Computed values

1. SrSO₄ (P6₄22): r2SCAN isochoric specific heat capacity (298 K) 0.544 J g⁻¹ K⁻¹
2. Ba₃GaS₄Cl (Pnma), for T = 300 K: r2SCAN+rVV10 phonon frequency below which 50% of the heat is carried for a grain size of 100 nm 36 cm^-1, phonon frequency below which 90% of the heat is carried for a grain size of 100 nm 106 cm^-1
3. BaBiO₂(NO₃) (Cm), p-type carriers: r2SCAN + SOC S (300 K, doping 1e+18 cm⁻³) 616 μV/K, S (300 K, doping 1e+19 cm⁻³) 418 μV/K, S (300 K, doping 1e+20 cm⁻³) 227 μV/K, S (300 K, doping 1e+21 cm⁻³) 73 μV/K
4. Ag₂Te (P2₁2₁2₁), free carriers (electrons): HSE06 + SOC maximum S²σ/τ at room temperature 0.80 ×10¹⁰ W/(m K² s), maximum S²σ/τ at 600 K 2.8 ×10¹⁰ W/(m K² s), maximum S²σ/τ at 900 K 8.2 ×10¹⁰ W/(m K² s)